zinc-blende GaP (F-43m), Tc on Ga's site, charge -1, spin 1/2, about C3v symmetry, nucleus: P with 1 Tc at 2.33 Å and 3 Ga at 2.34 Å, 2.33 Å from the atom with the most spin; r2SCAN on HSE06 geometries; N↑ − N↓ in the atom's Voronoi cell: 0.076 electrons
rutile SnO2, Pd(Sn), charge +1, spin 1/2, about C2v symmetry, nucleus: Sn with 6 O at 2.05 to 2.10 Å, 5.49 Å from the atom with the most spin, mean of 2 alike; PBEsol on HSE06 geometries; N↑ − N↓ in the atom's Voronoi cell: -0.001 electrons
ferroelectric orthorhombic HfO2, O(i)–O(i) complex, charge -1, spin 1/2, about C1 symmetry, nucleus: Hf with 7 O at 2.05 to 2.24 Å, 2.05 Å from the atom with the most spin; DD-PBE0 on HSE06 geometries (remark: this charge is never the stable one; the electron may be partly the host's own); N↑ − N↓ in the atom's Voronoi cell: -0.008 electrons
zircon-type HfSiO4, Fe(Hf), charge -1, spin 5/2, about D2d symmetry, nucleus: Si with 4 O at 1.61 to 1.64 Å, 2.99 Å from the atom with the most spin, mean of 2 alike; HSE; N↑ − N↓ in the atom's Voronoi cell: 0.001 electrons; local s-channel spin population (PAW-sphere projection): -0.001 electrons
zincblende BN, Mn(B), charge -1, spin 5/2, about Td symmetry, nucleus: Mn with 4 N at 1.86 Å, part of the defect and with the most spin; PBEsol on HSE06 geometries; N↑ − N↓ in the atom's Voronoi cell: 3.881 electrons
zircon (ZrSiO4), F(O)–V(O) complex, charge 0, spin 1/2, about Cs symmetry, nucleus: Zr with 6 O at 2.11 to 2.27 Å and 1 F at 2.28 Å, 3.07 Å from the atom with the most spin; r2SCAN on HSE06 geometries (remark: this charge is never the stable one); N↑ − N↓ in the atom's Voronoi cell: 0.234 electrons
diamond cubic Si (Fd-3m), In on Si's site next to interstitial Ni, charge 0, spin 1/2, about Cs symmetry, nucleus: Si with 1 Ni at 2.27 Å and 4 Si at 2.34 to 2.45 Å, 2.27 Å from the atom with the most spin; HSE; N↑ − N↓ in the atom's Voronoi cell: 0.065 electrons; local s-channel spin population (PAW-sphere projection): 0.002 electrons; net p-electron spin within the atom's projector augmented-wave sphere: 0.030 electrons; d-projected spin magnetization within the atom's PAW sphere: -0.002 electrons
4H-SiC, pair made of a Ge substitutional on Si and a vanadium substitutional on Si, 4H polytype, charge 0, spin 1/2, on the hexagonal site of Si and the quasi-cubic site of Si, about Cs symmetry, nucleus: V with 4 C at 1.95 to 1.98 Å, part of the defect and with the most spin; DD-PBE0 on HSE06 geometries; N↑ − N↓ in the atom's Voronoi cell: 0.979 electrons
beta-Si3N4, Hf(Si)–Hf(Si) complex, charge -1, spin 1/2, about C1 symmetry, nucleus: Si with 4 N at 1.67 to 1.77 Å, 3.07 Å from the atom with the most spin; r2SCAN on HSE06 geometries; N↑ − N↓ in the atom's Voronoi cell: 0.009 electrons
bixbyite Y2O3, F(O)–H(i) complex, charge -1, spin 1/2, about C1 symmetry, nucleus: Y with 6 O at 2.25 to 2.38 Å, 3.75 Å from the atom with the most spin; r2SCAN on HSE06 geometries; N↑ − N↓ in the atom's Voronoi cell: 0.125 electrons
hexagonal La2O3 (P-3m1), Sc on La's site, charge +1, spin 1/2, about Cs symmetry, nucleus: La with 7 O at 2.34 to 2.80 Å, 2.8 Å from the atom with the most spin, mean of 2 alike; DD-PBE0 on HSE06 geometries; N↑ − N↓ in the atom's Voronoi cell: -0.005 electrons
monoclinic ZrO2 (P21/c), Ti on Zr's site next to a vacancy of O, charge -1, spin 1/2, on the O site with 3 Zr at a mean 2.09 Å, about C1 symmetry, nucleus: Zr with 6 O at 2.04 to 2.29 Å, 3.36 Å from the atom with the most spin; DD-PBE0 on HSE06 geometries; N↑ − N↓ in the atom's Voronoi cell: -0.054 electrons